Calculated properties

Calculations on the reaction [C4H7O2]* + Hf(NMe2)4 → NMe2* + [C4H7O2]Hf(NMe2)3* (Hf(NMe2)4 = tetrakis(dimethylamido)hafnium) at a full inhibitor layer of butanoic acid (bound by nPrCOOH + OH* → C4H7O2* + H2O; 5.0 per nm²) on amorphous HfO2 with 6.7×10¹⁴ OH/cm² (1.19 nm² cell, gas at 10 Pa) with transition-state theory on HSE06-D3(BJ)//r2SCAN+rVV10 (remark: not checked against measurements; from a constrained structure, not a true saddle; one patch of a glass that a learned potential made; the final products' energy is unknown; with estimated vibrations) yield a log10 of the site-normalised net rate (s⁻¹) at 150 °C, parallel reactions not considered of -43.8, a log10 of the site-normalised net rate (s⁻¹) at 250 °C, parallel reactions not considered of -36.9 and a log10 of the site-normalised net rate (s⁻¹) at 350 °C, parallel reactions not considered of -32.2.